Calculations on a Pd-for-Sn substitution in tetragonal rutile tin dioxide (charge +1, spin 1/2, about C2v symmetry, nucleus: Sn with 6 O at 2.06 to 2.09 Å, 4.87 Å from the atom with the most spin, mean of 4 alike) with r2SCAN on HSE06 geometries (remark: the isotropic part lacks core polarization) yield a Fermi contact term of the ¹¹⁹Sn hyperfine interaction of 13.9 MHz and an axial component b of the tin-119 hyperfine tensor (A∥ = A$_{iso}$ + 2b) of -0.15 MHz.